Task: estimate the DFT-HSE06 result for VAu (P2/m, #10).
Answer: bulk modulus B 192 GPa

Task: estimate the DFT-PBEsol result for RhCuAl6 (Fm-3m, #225).
Answer: bulk modulus B 122 GPa